cyclo[CH₂CH₂CH₂CH₂CH₂CH₂CH₂CH₂]_ads → cyclo[CH₂CH₂CH₂CH₂CH₂CH₂CH₂CH]_ads + H_ads at the rhodium (111) surface by RPBE//rev-vdW-DF2 (remark: the reactant is unbound in this method, so this means little) → energy barrier for the surface reaction from the adsorbed initial state 0.92 eV